First-principles data

YCuZnGe2 (I-4m2) by r2SCAN → plasma frequency 4.83 eV, rms Fermi velocity 5.49 ×10⁵ m/s, resistivity times mean free path 13.1 ×10⁻¹⁶ Ω m², lowest plasma frequency 4.17 eV, highest plasma frequency 5.93 eV, resistivity times mean free path along best axis 8.03 ×10⁻¹⁶ Ω m²
GdCuS2 (P21/c) by r2SCAN → shear modulus 44.4 GPa, Young's modulus 113 GPa, Poisson ratio 0.28, density 6.24 g/cm³, hydrostatic bulk modulus 83.7 GPa, universal anisotropy index 0.28
triclinic Ag2Cl8NpPb (#2) by r2SCAN+U → nearest neighbours (Ag–Cl) 2.49 Å, nearest neighbours (Np–Cl) 2.60 Å, nearest neighbours (Pb–Cl) 2.84 Å
rhombohedral CoFeN2 (#160) by r2SCAN + SOC → magnetic anisotropy constant 1.41 MJ/m³, magnetic anisotropy energy 0.18 meV per magnetic atom
monoclinic Li2S3U (#12) by HSE06 → theoretical least direct gap 2.29 eV
tetragonal MnSiZr (#129) by r2SCAN → nearest neighbours (Mn–Si) 2.50 Å, nearest neighbours (Zr–Si) 2.77 Å
monoclinic KLiSe3Zr (#11) by HSE06 → theoretical band gap 1.7 eV
monoclinic KNaO2Zn (#15) by r2SCAN → energy above hull 0.0 meV/atom, cohesive energy 3.34 eV/atom, density 3.55 g/cm³
monoclinic C13H18O2S5 (#15) by r2SCAN+rVV10 → nearest neighbours (C–H) 1.09 Å, nearest neighbours (C–O) 1.21 Å, nearest neighbours (C–C) 1.37 Å, nearest neighbours (C–S) 1.65 Å
tetragonal BaFSnTe2 (#129) by r2SCAN+rVV10 → colour CIELAB (L*) 71, colour CIELAB (a*) -7, colour CIELAB (b*) -8, colour CIELAB (C*) 11
triclinic C20H32Ag2N6O6P2 (#2) by r2SCAN+rVV10 → mean Bader basin volume (Ag) 22.9 Å³, mean Bader basin volume (C) 8.7 Å³, mean Bader basin volume (P) 13.5 Å³, mean Bader basin volume (O) 17.6 Å³, mean Bader basin volume (N) 10.0 Å³, mean Bader basin volume (H) 5.7 Å³
trigonal CaCl6NaPu (#163) by r2SCAN+U → formation energy -2.4 eV per atom
monoclinic AcCsO4Ti (#11) by r2SCAN → electrons per atom (filled shells, Cs 5p) 5.9, band centre from the valence band top (filled shells, Cs 5p) -6.65 eV, electrons per atom (filled shells, Ac 6d) 1.1, band centre from the valence band top (filled shells, Ac 6d) -1.71 eV, electrons per atom (filled shells, Ac 5f) 0.4, band centre from the valence band top (filled shells, Ac 5f) -1.19 eV
Ba6Mg7F26 (Immm) by r2SCAN → gap slope with pressure 82.4 meV/GPa, theoretical gap slope with log volume -5.93 eV, theoretical least direct gap slope with log volume -5.82 eV, hydrostatic bulk modulus 72.0 GPa
Sc2CO (C2/c) by r2SCAN → shear modulus 137 GPa, Young's modulus 325 GPa, Poisson ratio 0.19, density 4.10 g/cm³, hydrostatic bulk modulus 175 GPa, universal anisotropy index 0.05
orthorhombic HfIr6Zn5 (#65) by r2SCAN → theoretical band gap 0.0 eV
cubic AlCoNiSc (#216) by r2SCAN → colour CIELAB (L*) 76, colour CIELAB (a*) 0.00, colour CIELAB (b*) 7, colour CIELAB (C*) 7
AmAtF (P4/nmm) by r2SCAN+rVV10 → energy above hull 0.0 meV/atom, density 9.53 g/cm³, formation energy with spin-orbit coupling -2.506 eV/atom
monoclinic InO6RhSr2 (#14) by r2SCAN → largest spin moment within a sphere 0.93 μB, best other order less best altermagnet -11 meV per magnetic atom
K3PdRh3O8 (R-3m) by r2SCAN → distance to the next valence band 0.13 eV
trigonal Pt3ScZn2 (#164) by r2SCAN → volume 15 Å³ per atom
RbPbScCl6 (P-31c) by r2SCAN + SOC → valence spin splitting 0.00 meV, valence spin splitting coefficient α 0.00 eV Å, conduction spin splitting 0.00 meV, conduction spin splitting coefficient α 0.00 eV Å
monoclinic B5H2InO10 (#5) by r2SCAN → electron mass (at 26° from the normal to the bc plane) 1.3 m_e, electron mass (at 3° from [10−1]) 1.4 m_e, electron mass (along b) 1.4 m_e
tetragonal Fe6GaSi (#123) by r2SCAN → electrons per atom (filled shells, Fe 3d) 6.8, band centre from the Fermi level (filled shells, Fe 3d) -2.83 eV, electrons per atom (filled shells, Ga 4s) 1.3, band centre from the Fermi level (filled shells, Ga 4s) -7.78 eV, electrons per atom (filled shells, Ga 4p) 2.7, band centre from the Fermi level (filled shells, Ga 4p) -4.13 eV